Calculated properties

4H-carborundum [P63mc, hexagonal], substitutional Fe on the Si site, 4H phase, defect on the Si h site, charge state +1, 1 unpaired spin, without free-carrier scattering, orientationally averaged
functional: HSE06 (partly with r2SCAN force constants) + T-matrix and Boltzmann transport
remark: the same calculation in r2SCAN missed its lab check on dopants that give free carriers; the defect's scattering is probably a little low; leaves out scattering by the defect's spin or reorientation; from a small supercell, whose images affect the defect strongly
defect concentration giving ΔκL/κL,0 = −10% at 300 K: 4.9e+18 per cm³
defect concentration giving ΔκL/κL,0 = −50% at 300 K: 9.4e+19 per cm³